First-principles data

Hf3Ta4NbC8 (space group P2/m), Bi substituting for Ta (site 1 of 3), 1 in 8; HSE06 (remark: doubtful: it includes the strain energy of another functional's geometry); substitutional energy: 8.1 eV
Ba3SrSb4H4 (space group P1); PET-OMat-S (machine-learned potential); Debye temperature ΘD from the average sound velocity: 186.0 K
cesium lithium cadmium oxide CsLiCdO₂ (space group P-1), (010) facet, 16.9 Å slab; SCAN+rVV10; conduction band minimum below the vacuum level: 2.1 eV
manganese nickel phosphide MnNiP (space group P4/nmm), (001) facet, 11.6 Å slab; PBEsol+DMFT; largest paramagnetic-state d-shell local moment at long times: 3.598 μB; largest instantaneous d-electron local moment: 3.729 μB